crystal; system; theory; remark; result
Si_N-doped cubic BN (F-43m) at 1.56% N-site occupancy (1.3×10^21 cm^-3); periodic doping, neutral charge state, lattice vectors held at pristine r2SCAN values, 3m symmetry at the dopant, SOC off; LAK on r2SCAN geometries; "not checked against measurements; another form is close in energy, and other methods may prefer it"; "computed mean energy of the second-lowest minority-spin impurity band in the gap above the valence band edge 2.70 eV; computed bottom of the second-lowest minority-spin impurity band in the gap above the valence band edge 2.47 eV; computed upper edge of the second-lowest minority-spin in-gap impurity band relative to the VBM 2.91 eV; band filling of the second-lowest minority-channel impurity band inside the gap 0.0 %; Si weight of the second-lowest minority-spin in-gap impurity band 27 %; share of the second-lowest minority-spin intragap impurity band carried by the host atoms adjacent to the Si dopant 33 %"
aqueous cleavage of the Ge-Ge bond of Ge(OH)2-Ge on an edge of a ten-atom cage cut from germanium and capped with H, as on a (100) face (a cluster model of germanium) by HF2⁻; extra explicit waters: 3, etchant: 1 M, mechanism: associative; ωB97M-V/SMD//B3LYP-D4; this method missed its lab check; Gibbs free energy of the product complex relative to the separated reactants at 25 °C 16.7 kJ mol⁻¹
WO3(001) (monoclinic, clean surface); ordered monolayer of the carboxylic acid C12H22O2 (R-COOH → RCOO* + H*, R = undec-10-enyl, H* on a surface anion); r2SCAN+rVV10 on rev-vdW-DF2 geometries; "this kind of calculation missed its lab check; at one density or more, protons moved, so the layer isn't quite the equation's product"; packing density with the lower energy per molecule (1.84 vs. 3.69) 3.69 molecules/nm²
diffusion of the pair of substitutional S and a vacancy on Al sites along the Σ3 (111)[1-10] symmetric tilt grain boundary in CsCl-type RuAl; -; r2SCAN; "not checked against measurements; a path might leave an antisite behind; a lower path may exist"; "migration activation energy Ea,m parallel to [1-10] 1.99 eV; migration activation energy Ea,m parallel to [11-2] 1.99 eV"
Si–Si bond-breaking reaction of F⁻ with Si(OH)3-Si(GeH3)3, a cluster model for SiGe, in water; extra explicit waters: 3, etchant: 1 M, mechanism: associative; PBE0-D3(BJ)/SMD//B3LYP-D4; this method missed its lab check; "ΔGRC relative to isolated reactants (T = 25 °C) 11.0 kJ mol⁻¹; Gibbs free energy change at 25 °C from the separated reactants to transition state 1 (Si-F bond-forming step) 46.5 kJ mol⁻¹; Gibbs energy change from the separated reactants to the first intermediate (adduct) at 25 °C 28.5 kJ mol⁻¹; ΔG(TS2, Si–Si cleavage) vs. separated reactants at 25 °C 36.4 kJ mol⁻¹; ΔG(IM2) relative to isolated reactants (bond cleaved, new group on central atom, T = 25 °C) -1.0 kJ mol⁻¹; free energy of the third activated complex (H transfer) relative to the sum of the individual reactant free energies at 25 °C 12.0 kJ mol⁻¹"
Ru(0001), with a quarter layer of O in hcp hollows (2×2); "band of the C-H stretch of CH3 bonded to N (the 3rd highest in wavenumber of 4 such; one mode per cell) at the reacting site after the step Hf(NMe2)4 → Hf(NMe2)3* + NMe2*, 1.0 nm² surface cell"; rev-vdW-DF2; "such values missed their lab check in r2SCAN+rVV10; the product may have lower forms"; harmonic frequency 2755 cm-1
an extra Ir atom in amorphous Ta3N5; Fermi level at mid-gap; PBEsol on r2SCAN geometries; "not checked against measurements; a learned potential made the glass"; most stable charge state 3 e
Si3N4 on polar-face GaN; "N atom (bonded to 2 Si at 1.80 Å and 1 Ga at 1.96 Å; 0.0 Å from the defect's centre; 1.1 Å into the amorphous Si3N4 from the interface at the Ga face (0001) of GaN) at an N dangling bond (backed by two Si and one Ga) (charge 0; spin moment 1 μB; 1.1 Å into the amorphous Si3N4 from the interface at the Ga face (0001) of GaN) in a stack"; HSE06; one small model of the interface; q_N (IAO, ground state) -0.76 e
hydroxylated α-Al2O3(0001), with 15.3 bridging OH per nm²; band of the Mo-O stretch of OH bonded to Mo (one mode per cell) at the reacting site after the step O-MoCl4* + H2O → O-MoCl3(OH)* + HCl (earlier: MoCl5 binds at O-H and loses Cl as HCl), 1.4 nm² cell; r2SCAN+rVV10; the product may have lower forms; "average bond length for the stretching mode 1.924 angstrom; bond-parallel Cartesian force constant k∥ between the two bonded atoms 17.4 eV/Å²"
monoclinic ZrO2(-111) hydroxylated to 4.5 bridged OH groups/nm²; "C atom (bonded to H, N and 2 C; C-N 1.48 Å, C-C 1.53 to 1.54 Å) of intact adsorbed SiH3(NiPr2), surface concentration Γ = 0.75 nm⁻²"; r2SCAN on r2SCAN+rVV10 geometries; a bond of the surface opens; "ground-state Bader charge of C 0.41 e; atoms-in-molecules (AIM) charge on C with the core vacancy present and its charge counted -0.70 e; core-hole-induced increase in the adsorbate's Bader electron count (overestimates CT) 0.15"
Ge-I; Al_Ge–N_Ge, ground-state configuration in each charge state; r2SCAN; -; "algebraically smallest eigenvalue of Pij, the elastic dipole tensor, in the -2 charge state with EF at the valence-band edge (positive if the crystal expands) -14.5 eV; elastic dipole tensor, middle principal component, q = -2, EF at VBM, positive if the defect expands the lattice -13.9 eV; elastic dipole tensor, max. principal value (q = -2, EF at VBM, > 0 for expansion) 4.6 eV"
amorphous InGaZnO_x (In/Ga/Zn molar ratio 5/1/3); "O atom (bonded to 3 In and 1 Zn; 3.68 Å from the defect) at an O vacancy holding one H (charge -1; as H on metal; the missing O was bonded to 3 In and 1 Zn; nearest metals In at 2.0 Å, In at 2.0 Å, Zn at 2.3 Å, In at 2.5 Å and In at 3.7 Å)"; r2SCAN; "such values missed their lab check; a learned potential made the glass; it may ionize in a larger cell; metals trap two of the electrons, and in HSE06 such forms are almost never as stable as charge +1"; "¹⁷O quadrupolar coupling constant C_Q 1.49 MHz; electric field gradient asymmetry parameter 0.52"